{"formula": "short-circuited Pt/PbTiO₃/Pt heterostructure (tetragonal P4mm film, all layers (001)-oriented)", "case": "17 cation planes thick, ending in TiO2, fcc Pt strained to fit the film, abrupt single-domain model, with Sn in place of all the outermost cations at its top interface, polarized away from the top interface, planes counted from the interface that the polarization points away from", "xc": "r2SCAN+rVV10", "remark": "not checked against measurements", "average atoms-in-molecules (AIM) charge per cation in cation layer 13 [e]": 2.29, "average atoms-in-molecules (AIM) charge per cation in cation layer 14 [e]": 1.43, "average atoms-in-molecules (AIM) charge per cation in cation layer 15 [e]": 2.29, "average atoms-in-molecules (AIM) charge per cation in cation layer 16 [e]": 1.43, "average atoms-in-molecules (AIM) charge per cation in cation layer 17 [e]": 2.12}
{"formula": "shorted SrRuO₃(001)/PbTiO₃(001)/SrRuO₃(001) MFM stack (tetragonal P4mm ferroelectric, RuO₂ electrode termination)", "case": "25 cation planes thick, ending in PbO, cubic perovskite SrRuO3 strained to fit the film, abrupt single-domain model, planes counted from the interface that the polarization points away from", "xc": "r2SCAN+rVV10", "remark": "not checked against measurements", "average atoms-in-molecules (AIM) charge per cation in cation layer 13 [e]": 1.43, "average atoms-in-molecules (AIM) charge per cation in cation layer 14 [e]": 2.30, "average atoms-in-molecules (AIM) charge per cation in cation layer 15 [e]": 1.43, "average atoms-in-molecules (AIM) charge per cation in cation layer 16 [e]": 2.30, "average atoms-in-molecules (AIM) charge per cation in cation layer 17 [e]": 1.43, "average atoms-in-molecules (AIM) charge per cation in cation layer 18 [e]": 2.30}